Calculations on Pt in place of one Ni atom 0.7 Å below the Si-terminated NiSi2(111) surface with rev-vdW-DF2 (remark: this method missed its lab check on pure metals) yield a substitution energy (Pt taken from solid Pt, Ni returned to ferromagnetic solid Ni) of -0.12 eV and a segregation energy (from the like site 3.8 Å deep, negative if this site is favored) of -0.13 eV.
With r²SCAN on r²SCAN+rVV10 geometries, we obtain for a free-standing (112) film of 5 cation layers cut from tetragonal (P42/nmc) HfO2 (indexed on a 3.6 × 3.6 × 5.2 Å cell, bare, held to its symmetry) (remark: not checked against measurements) an energy of the crystal that it was cut from relative to the bulk monoclinic (P21/c) phase of 147.5 meV per cation.
Calculations on an As substitutional on Cd (AsCd) in wurtzite cadmium selenide with DD-RSH-CAM (remark: a charge may not be stable; a further charge may be stable) yield a highest stable charge of 3 e.
With HSE06 on r²SCAN geometries, we obtain for a Zn atom (bonded to 3 O at 1.79 to 1.93 Å) in underdense amorphous InGaZnO4 of density 5.53 g/cm³ (non-defective cell, melt-quench realization 3) (remark: such values missed their lab check; a learned potential made the glass) a quadrupole coupling C_Q of ⁶⁷Zn of 52.8 MHz.
Calculations on C at the coincidence interface of Cu(111) with bcc Ta(110) (1 solute per 0.78 nm², 14:10 surface unit cell match, twist angle 10.2°, Ta strain 3.1% and -2.7%) with DFT-PBEsol (remark: the same calculation in r2SCAN missed its lab check; an idealized interface, with no sites tried inside the Ta; the conductor would break within itself first) yield a Rice-Wang change in the work of separation per solute atom (negative if embrittling) (solute on the Cu fracture surface) of 2.95 eV.
Calculations on the reaction O-[C3H9Si]* + MoCl5 → O-MoCl4* + [C3H9Si]Cl at a full inhibitor layer of (dimethylamino)trimethylsilane (bound by SiMe3(NMe2) + H* → SiC3H9* + C2H7N; 2.7 per nm²), less one molecule per cell, on a-WO3 with 4.1 OH/nm² (W native oxide model) (1.46 nm² supercell) with optB88-vdW//r²SCAN+rVV10 (remark: not checked against measurements; one patch of a glass that a learned potential made; other bonds change too) yield a reaction energy (from the separated reactants to the separated products) of 0.78 eV.
Calculations on the aqueous cleavage of the Ge-O bond of Ge(OH)3-OSi(OH)3 (a cluster model of SiGe's oxide) by F⁻ (3 further explicit waters, etchant at 1 mol/L, associative path) with LC-ωPBE-D3(BJ)/SMD//B3LYP-D4 (remark: this method missed its lab check) yield a Gibbs energy barrier at 25 °C (largest rise from the reactants or any minimum reached first) of 62.0 kJ/mol and a log10 of the Eyring rate per bond in s⁻¹ (25 °C, 1 mol/L of etchant) of 1.9.
Calculations on the homogeneous gas-phase silylation step ZnCl2 + SiHCl3 → Zn(SiCl3)Cl + HCl with ωB97X-D3(BJ) yield a Zn-Si distance (new bond in the first product) of 2.33 Å, a Zn-Si Mayer bond order (new bond in the first product) of 0.90, a Hirshfeld charge on the Zn in the first product of 0.45 e, a H-Cl distance (new bond in the second product) of 1.28 Å and a H-Cl Mayer bond order (new bond in the second product) of 0.99.